Simulation summary

| Compound | System | Method | Remark | Result |
|---|---|---|---|---|
| bare Mo(110) | reaction MoO2Cl2 → MoO2Cl* + Cl* at a full inhibitor layer of 1,3-dimethylimidazol-2-ylidene (bound by IMe → C5H7N2* + ½ H2; 2.6 per nm²), 1.54 nm² cell | rev-vdW-DF2//r2SCAN+rVV10 | not checked against measurements; the inhibitors move aside, over an unknown barrier | reaction energy (from the separated reactants to the adsorbed products) -3.13 eV |
| the reaction SiCl2N(CH3)2* → N(CH3)2* + SiCl2* on Si-terminated tetragonal WSi2(112) | - | RPBE//rev-vdW-DF2 | not checked against measurements | reaction energy (each species adsorbed separately) -0.22 eV |
| the reaction SiCl* → Cl* + Si* on Si-terminated tetragonal MoSi2(112) precovered with 4.8 Si per nm² | 1.24 nm² cell | optB88-vdW//rev-vdW-DF2 | not checked against measurements; an adsorbed state may be short-lived | reaction energy (each species adsorbed separately) -0.09 eV |
| SiCl2CH3(a) → SiClCH3(a) + Cl(a) on the Ru(0001) facet | - | RPBE//rev-vdW-DF2 | not checked against measurements | reaction energy (each species adsorbed separately) -0.71 eV |
| the reaction Ta((CH3)3CN)(NH)* → Ta((CH3)3CN)N* + H* on N-terminated ε-TaN(10-11) | - | optB88-vdW//rev-vdW-DF2 | this method puts whole depositions too far uphill | reaction energy (each species adsorbed separately) -0.68 eV |
| amorphous SiO2 with 4.1 OH per nm² | reaction O-H* + acetone → O-(acetone·H)*, 1.45 nm² cell | optB88-vdW//r2SCAN+rVV10 | not checked against measurements; one patch of a glass that a learned potential made; the slab has a lower form | reaction energy (from the separated reactants to the adsorbed products, with the surface annealed) -0.57 eV |
| dissociation of adsorbed ZnCl into adsorbed Zn and Cl on W(110) | - | r2SCAN+rVV10//rev-vdW-DF2 | this method puts whole depositions too far uphill | reaction energy (each species adsorbed separately) -0.59 eV |
| surface decomposition of CH2NH* to CHNH* + H* on the Al termination of Al3Ti(110) | - | RPBE//rev-vdW-DF2 | not checked against measurements | reaction energy (each species adsorbed separately) 0.44 eV |
| amorphous Si3N4 with 4.3 NH2 and 4.3 NH per nm² | reaction N-H* + RuCp2 → N-Ru(C5H5)* + CpH (RuCp2 = bis(cyclopentadienyl)ruthenium), 1.16 nm² cell | rev-vdW-DF2//r2SCAN+rVV10 | not checked against measurements; its edge-sharing tetrahedra may be unusually reactive; one patch of a glass that a learned potential made; the slab has a lower form | reaction energy (from the separated reactants to the adsorbed products) 0.98 eV; reaction energy (from the separated reactants to the separated products) 1.85 eV; desorption energy of the gaseous product 0.87 eV |
| Si(100)-(2×1) surface with every surface dimer terminated by one Cl per atom | etch step (*Si)GeCl3 → *SiCl + GeCl2(g) (GeCl2 leaving; once the site has reacted with 2 Cl2; Ge in place of the reacting Si atom), 1.18 nm² surface cell | r2SCAN+rVV10 | not checked against measurements; includes the strain of a crowded layer | reaction energy (to the adsorbed products, before desorption) -0.70 eV |
| *CH2C(N)CH2O + *O → *CH2C(N)CHO + *OH on Cu(111) | - | r2SCAN+rVV10//rev-vdW-DF2 | not checked against measurements | reaction energy (each species adsorbed separately) -0.34 eV |
| buckled-dimer p(2×2) phase of the clean Si0.5Ge0.5 (100) face | reaction Si2H6 → SiH2(SiH3)* + H*, 1.22 nm² supercell | r2SCAN+rVV10 | not checked against measurements; one random arrangement of the alloy | reaction energy (from the separated reactants to the adsorbed products) -1.91 eV |
| dissociation step HCl(a) → Cl(a) + H(a) on TiAl(110) (γ phase, Al termination) | - | r2SCAN+rVV10//rev-vdW-DF2 | not checked against measurements; the slab's lower magnetic state isn't used | reaction energy (each species adsorbed separately) -1.74 eV |
| CH2CCCHCHCHCO(a) → CH2CCCHCHCHC(a) + O(a) on the Rh(211) facet | - | rev-vdW-DF2 | not checked against measurements | reaction energy (each species adsorbed separately) -0.46 eV |
| the reaction CHCH(C)O* → CHCHO* + C* on Ir(211) | - | optB88-vdW//rev-vdW-DF2 | not checked against measurements | reaction energy (each species adsorbed separately) -0.80 eV |
| reaction Ni(dmap)* → Ni(CH3N(CH3)CH2C(CH3)O)* + H* on Al/Ni-terminated NiAl(110) | dmap: 1-dimethylamino-2-propoxide | RPBE//rev-vdW-DF2 | this method puts whole depositions too far uphill | reaction energy (each species adsorbed separately) 0.80 eV |